HSE gives a (1 0 0)-oriented surface of tetragonal La₂SbTe₃ in P4/nmm (8.8 Å film) an electron affinity χ of 4.29 eV.

LDA gives silver replacing calcium in a sheet of MgCaSbI (1 in 8) (remark: doubtful) a net magnetic moment of the simulation cell (spin only) of 0.031 μ_B and a largest single-site spin moment (m_max) of 0.002 μ_B.

DD-RSH-CAM gives monoclinic Al₇GaP₃As₅ in Pm a calculated largest E_g near the Fermi energy of 2.145 eV and a calculated energy gap between occupied and unoccupied states of 2.145 eV.

HSE gives nickel replacing gallium in B2 GaCo (1 in 16) a density of states within about 0.4 eV of the Fermi energy of 0.263 states/eV per atom.

GGA-PBEsol gives chlorine replacing oxygen in cubic ZnIrBa₂O₆ in Fm3̄m (1 in 18) (remark: not the ground state) a ΔE_sub of 1.74 eV.

LAK gives the (0001) surface of Mg3Bi2 in R-3c (14.3 Å film) a VBM depth below vacuum of 5.03 eV.

r²SCAN predicts that a (1 0 0)-oriented surface of orthorhombic Cu₂SiSe₃ in Cmc2₁ (11.5 Å film) has a surface energy of 0.22 J m-2.

GGA-PBEsol gives monoclinic Pt₂Fe₂Zr₄Sb₃As in C2 an atomic volume of 19.3 Å³ per atom.